Simulation summary

Q: What does r²SCAN+rVV10//rev-vdW-DF2 give for *SiH2N(C(CH3)(NCH3))(CH3) → *Me-amd + *SiH2 over Ir(111) (Me-amd: N,N'-dimethylacetamidinate) (remark: the same calculation in rev-vdW-DF2 missed its lab check)?
A: The activation barrier from the adsorbed reactant is 0.98 eV.

Q: What does DFT (r2SCAN) give for a Zn atom (bonded to 4 O; 3.76 Å from the defect) at interstitial H (charge +1; as a hydroxyl; nearest metals Ga at 2.4 Å, In at 2.7 Å, Ga at 2.8 Å, Zn at 2.9 Å and In at 3.5 Å) in reduced-density amorphous InGaZnO4 (ρ = 5.53 g cm⁻³) (remark: not checked against measurements; a learned potential made the glass; without the cell's charged background, about 0.2 eV higher per unit of positive charge; with the core hole its sign may differ)?
A: The initial-state Zn 1s binding-energy shift (relative to its element's mean in the defect-free film) is 0.06 eV and the initial-state Zn 1s binding-energy shift (relative to the same atom without the defect) is -0.01 eV.

Task: estimate the DFT (PBEsol) result for the band of the bend of SiH bonded to Si (mixed with the bend of SiH bonded to three Si; one mode per cell) at the reacting site after the step SiH3* → SiH* + H2(g) (at two bonded surface atoms (Si-SiH3 and Si-H)) on Si(110) slab with H atoms on the remaining surface sites (computational cell 1.3 nm² in area) (remark: not checked against measurements; the product may have lower forms; rough, from few k-points).
Answer: infrared intensity (per cell, summed over both in-plane directions) 170 km/mol

Task: estimate the r²SCAN+rVV10 result for the reaction O-H* + AlMe3 → O-AlMe2* + CH4 (first ligand exchange) on amorphous SiO2 with 4.1 OH per nm² (1.45 nm² cell) (remark: one patch of a glass that a learned potential made).
Answer: zero-point correction to the activation barrier (from the adsorbed state) -0.10 eV, zero-point correction to the transition-state energy (relative to the separated reactants) -0.03 eV, zero-point correction to the adsorption energy before reaction 0.08 eV and zero-point correction to the reaction energy (from the separated reactants to the separated products) 0.04 eV

Q: What does a mean-field microkinetic model on RPBE//rev-vdW-DF2 (worse than guessing on published processes) give for thermal atomic layer deposition of Rh on Rh(211) using Rh(CH2CHCH2)3, O2 and H2, pulsed in that order (doses: 10 Pa for 2 s then 100 Pa for 10 s then 100 Pa for 10 s, with 5 s purges) (remark: this model missed its lab check; every site acts as a step edge in the model; the precursor already loosens a ligand as it lands; the model has no sink for the precursor's carbon, so any that stays limits growth; saturation is unsure, as dense layers rebuild the surface; etching; that may be false, as this functional puts deposition too far uphill; the outcome rests on a by-product's vapour pressure, which is very unsure; etching may be this functional's error)?
A: The net Rh growth per cycle (400 °C) is -0.88 atoms/nm².

Task: estimate the hybrid DFT (HSE06) result for H_i near the HfO2/SiO2/Si0.75Ge0.25(001) interface (Si0.75Ge0.25 strained to Si) (0.7 Å into the amorphous SiO2 from interface 4, the lower (001) face of Si0.75Ge0.25 against SiO2, bonded to 1 O at charge +1, bonded to 1 Si at charge -1) (remark: one site in one model; one charge is only metastable; the defect moves or rebonds away from this site; not converged with the cell's size; its depth differs with its charge; this method missed its lab check; includes rebonding).
Answer: vertical level above valence band of Si0.75Ge0.25 (charge 0 to -1) 0.87 eV, relaxation energy after the vertical transition (charge 0 to -1) 1.73 eV and mass-weighted displacement ΔQ between the charge states (0/-1) 22.2 amu^½ Å

Q: What does CCSD(T)//ωB97X-D3(BJ) give for the gas-phase protolysis GeH4 + HCOOH → GeH3OCHO + H2?
A: The reaction enthalpy at 298 K is -25.3 kJ/mol.

Task: estimate the r²SCAN-D4//PBE0-D3(BJ) result for the gas-phase reaction LiI → Li + I (remark: not checked against measurements).
Answer: bond dissociation enthalpy at 298 K 334.4 kJ/mol

Q: What does DFT (r2SCAN) give for amorphous indium gallium zinc oxide (In:Ga:Zn = 2:2:1 in atomic ratio) with interstitial hydrogen (sample #1 (168 atoms), Fermi level at the CBM, relative to ½H2) (remark: a learned potential made the glass; the activation energy is too high, to judge by measurements)?
A: The lowest formation energy plus long-range migration barrier (charge +1) is 0.12 eV.

Task: estimate the hybrid DFT (HSE06) result for an O vacancy near the interface of orthorhombic Hf0.5Zr0.5O2(100) on amorphous SiO2 (0.7 Å into the orthorhombic Hf0.5Zr0.5O2 layer from interface 1, coordinated by 1 Hf plus 1 Zr) (remark: one site in one model; this method missed its lab check).
Answer: vertical level above valence band of orthorhombic Hf0.5Zr0.5O2 (charge +2 to +1) 5.62 eV, relaxation energy after the vertical transition (charge +2 to +1) 1.19 eV, vertical level above valence band of orthorhombic Hf0.5Zr0.5O2 (charge +1 to +2) 2.98 eV, relaxation energy after the vertical transition (charge +1 to +2) 1.45 eV and mass-weighted displacement ΔQ between the charge states (+2/+1) 5.3 amu^½ Å

Task: estimate the DD-r²SCAN result for Se on C's site in 4H-SiC in P63mc (in its lowest form at each charge) (remark: not checked against measurements).
Answer: lowest principal value of the elastic dipole (positive if it expands the crystal) (charge +2, Fermi level at the valence band top) 12.8 eV, middle principal value of the elastic dipole (positive if it expands the crystal) (charge +2, Fermi level at the valence band top) 22.3 eV and highest principal value of the elastic dipole (positive if it expands the crystal) (charge +2, Fermi level at the valence band top) 22.3 eV

Task: estimate the ωB97M-V/SMD//B3LYP-D4 with no outer waters result for the reaction [Zn(OH)(H2O)5]⁺ (octahedral, singlet) → [Zn(OH)(H2O)4]⁺ (trigonal bipyramidal, singlet) in water (reaction balanced with liquid water) (remark: not checked against measurements).
Answer: standard Gibbs energy change at 25 °C -2.3 kJ/mol

Q: What does r²SCAN + a Boltzmann size-effect model give for Ni2B in I4/mcm ((100) top surface, current in that plane and perpendicular to [001], single crystal with fully diffuse surfaces) (remark: not checked against measurements; its bulk resistivity comes from a calculation that missed its lab check)?
A: The thin-film resistivity at 295 K (5 nm thick) is 14.4 μΩ cm, the thin-film resistivity at 295 K (10 nm thick) is 12.0 μΩ cm and the thin-film resistivity at 295 K (20 nm thick) is 10.7 μΩ cm.

Task: estimate the HSE06 ΔSCF on r²SCAN geometries result for a vacancy of O in monoclinic HfO2 in P21/c (charge 0, on the O site with 4 Hf at 2.14 to 2.25 Å, atom: Hf with 6 O at 2.04 to 2.23 Å, 2.1 Å from the defect) (remark: such values missed their lab check, which had only other elements; the frozen core may make Hf's shifts 10 to 20% too large).
Answer: core-level Hf 4f binding-energy shift (relative to the perfect crystal) -0.72 eV

Task: estimate the r²SCAN+rVV10 result for (benzene)(1,3-cyclohexadiene)ruthenium adsorbed on a-Al2O3 (7.2 OH/nm²) (1.11 nm² of surface per supercell) (remark: includes a surface proton's move; one patch of a glass that a learned potential made; the slab has a lower form).
Answer: change in the cell's dipole moment on adsorption (positive if its positive end points outward) 0.13 e Å, zero-point correction to the adsorption energy 0.03 eV and harmonic entropy of adsorption (250 °C, 1 bar) -184 J/(mol K)

Q: What does HSE06-D3(BJ)//r²SCAN+rVV10 give for the fluorinated (-111) facet of m-HfO2 carrying 18.3 F per square nanometre (after surface restructuring, in a cell of 1.31 nm²) (remark: the surface has many rebuilt forms, and lower ones may exist; the surface is metastable, as it has a lower form)?
A: The highest occupied level of the slab (relative to vacuum) is -10.77 eV and the lowest unoccupied level of the slab (relative to vacuum) is -4.47 eV.